Computed values

| Formula | Space group | Case | Theory | Remark | γ<sub>surf</sub> [J m⁻²] |
|---|---|---|---|---|---|
| CdPbO<sub>2</sub> (010) | P2<sub>1</sub>/m, No. 11 | d<sub>slab</sub> = 6.0 Å | DFT (PBE) | doubtful: it includes the strain energy of another functional's geometry | 0.35 |